First-principles data

K3Zn2F7 in I4/mmm by r²SCAN => density 3.66 g cm⁻³, E<sub>compound</sub> − E<sub>competing</sub> phases 0 meV/atom, cohesive energy (E<sub>coh</sub>) 3.83 eV atom⁻¹
In<sub>3</sub>AsSe<sub>2</sub> in I4/mmm by r2SCAN+rVV10 => density 6.71 g cm⁻³, E<sub>compound</sub> − E<sub>competing</sub> phases 77 meV/atom, cohesive energy (E<sub>coh</sub>) 3.21 eV atom⁻¹, N(E<sub>F</sub>) 0.28 per eV per atom
La<sub>2</sub>Rh<sub>3</sub>Bi<sub>2</sub> in I2<sub>1</sub>3 by r2SCAN+rVV10 => density 9.84 g cm⁻³, E<sub>compound</sub> − E<sub>competing</sub> phases -9 meV/atom, cohesive energy (E<sub>coh</sub>) 5.20 eV atom⁻¹, N(E<sub>F</sub>) 0.41 per eV per atom
Ti4AgIn in Cmmm by r²SCAN => density 6.44 g cm⁻³, E<sub>compound</sub> − E<sub>competing</sub> phases 8 meV/atom, cohesive energy (E<sub>coh</sub>) 4.13 eV atom⁻¹, N(E<sub>F</sub>) 0.57 per eV per atom
EuPaS<sub>4</sub> in I4<sub>1</sub>/amd by r²SCAN => density 6.06 g cm⁻³, E<sub>compound</sub> − E<sub>competing</sub> phases 66 meV/atom, cohesive energy (E<sub>coh</sub>) 5.28 eV atom⁻¹
SbAs<sub>2</sub>S<sub>4</sub> in P1 by r2SCAN+rVV10 => density 3.76 g cm⁻³, E<sub>compound</sub> − E<sub>competing</sub> phases 87 meV/atom, cohesive energy (E<sub>coh</sub>) 3.17 eV atom⁻¹
Sc<sub>2</sub>SnP in P6<sub>3</sub>/mmc by r²SCAN => density 4.58 g cm⁻³, E<sub>compound</sub> − E<sub>competing</sub> phases 12 meV/atom, cohesive energy (E<sub>coh</sub>) 4.86 eV atom⁻¹, N(E<sub>F</sub>) 0.33 per eV per atom
YHg<sub>3</sub> in P6<sub>3</sub>/mmc by r²SCAN => density 12.27 g cm⁻³, E<sub>compound</sub> − E<sub>competing</sub> phases -42 meV/atom, cohesive energy (E<sub>coh</sub>) 1.80 eV atom⁻¹, N(E<sub>F</sub>) 0.46 per eV per atom
La<sub>4</sub>GeAsTe<sub>2</sub> in R-3m by r²SCAN => density 6.12 g cm⁻³, E<sub>compound</sub> − E<sub>competing</sub> phases 11 meV/atom, cohesive energy (E<sub>coh</sub>) 5.08 eV atom⁻¹, N(E<sub>F</sub>) 0.29 per eV per atom
TaNb<sub>2</sub>VTe<sub>8</sub> in P-1 by r²SCAN => density 7.08 g cm⁻³, E<sub>compound</sub> − E<sub>competing</sub> phases 33 meV/atom, cohesive energy (E<sub>coh</sub>) 4.12 eV atom⁻¹, N(E<sub>F</sub>) 0.36 per eV per atom
Na3NiO3 in P-1 by r2SCAN+U => density 3.10 g cm⁻³, E<sub>compound</sub> − E<sub>competing</sub> phases 19 meV/atom
WMoB in Fmmm by r²SCAN => density 13.18 g cm⁻³, cohesive energy (E<sub>coh</sub>) 6.89 eV atom⁻¹, N(E<sub>F</sub>) 0.60 per eV per atom
MgScAlO<sub>4</sub> in R3m by r2SCAN+rVV10 => density 3.56 g cm⁻³, E<sub>compound</sub> − E<sub>competing</sub> phases 58 meV/atom, cohesive energy (E<sub>coh</sub>) 6.45 eV atom⁻¹
wurtz-stannite Ag<sub>2</sub>CdGeS<sub>4</sub> by r²SCAN => density 4.78 g cm⁻³, E<sub>compound</sub> − E<sub>competing</sub> phases -10 meV/atom, cohesive energy (E<sub>coh</sub>) 3.26 eV atom⁻¹; vs measured: density = 4.8334 g/cm³ (orthorhombic, Pmn2_1, X-ray density)
Fe<sub>9</sub>Co<sub>7</sub> in Pm-3m by r²SCAN => density 8.35 g cm⁻³, E<sub>compound</sub> − E<sub>competing</sub> phases -5 meV/atom, cohesive energy (E<sub>coh</sub>) 4.89 eV atom⁻¹, N(E<sub>F</sub>) 0.21 per eV per atom
La<sub>3</sub>Au<sub>2</sub>N in Cmcm by r2SCAN+rVV10 => density 8.88 g cm⁻³, E<sub>compound</sub> − E<sub>competing</sub> phases 38 meV/atom, cohesive energy (E<sub>coh</sub>) 5.26 eV atom⁻¹, N(E<sub>F</sub>) 0.58 per eV per atom
Th<sub>4</sub>CdGa<sub>3</sub> in Imm2 by r²SCAN => density 9.74 g cm⁻³, E<sub>compound</sub> − E<sub>competing</sub> phases 50 meV/atom, cohesive energy (E<sub>coh</sub>) 4.61 eV atom⁻¹, N(E<sub>F</sub>) 0.57 per eV per atom
MgAl2Si2 in P-3m1 by r²SCAN => density 2.34 g cm⁻³, E<sub>compound</sub> − E<sub>competing</sub> phases 38 meV/atom, cohesive energy (E<sub>coh</sub>) 3.67 eV atom⁻¹, N(E<sub>F</sub>) 0.13 per eV per atom
Bi3Te in Pmm2 by r2SCAN+rVV10 => density 9.29 g cm⁻³, E<sub>compound</sub> − E<sub>competing</sub> phases 93 meV/atom, cohesive energy (E<sub>coh</sub>) 2.56 eV atom⁻¹, N(E<sub>F</sub>) 0.73 per eV per atom
CdGaPS in R3m by r2SCAN+rVV10 => density 4.57 g cm⁻³, E<sub>compound</sub> − E<sub>competing</sub> phases 36 meV/atom, cohesive energy (E<sub>coh</sub>) 3.36 eV atom⁻¹
TlICl<sub>4</sub> in Fddd by r²SCAN => density 3.95 g cm⁻³, cohesive energy (E<sub>coh</sub>) 2.03 eV atom⁻¹
antifluorite K<sub>2</sub>S by r²SCAN => density 1.81 g cm⁻³, cohesive energy (E<sub>coh</sub>) 2.81 eV atom⁻¹; vs measured: density = 1.805 g/cm³ (C1 (antifluorite)), cohesive energy = 2.89 eV per atom (heats of formation)
Sc<sub>3</sub>O<sub>3</sub>(BO<sub>3</sub>) in Cm by r²SCAN => density 3.58 g cm⁻³, E<sub>compound</sub> − E<sub>competing</sub> phases 89 meV/atom, cohesive energy (E<sub>coh</sub>) 7.01 eV atom⁻¹
MgZrAl<sub>2</sub> in P4/mmm by r²SCAN => density 3.84 g cm⁻³, E<sub>compound</sub> − E<sub>competing</sub> phases 53 meV/atom, cohesive energy (E<sub>coh</sub>) 4.05 eV atom⁻¹, N(E<sub>F</sub>) 0.27 per eV per atom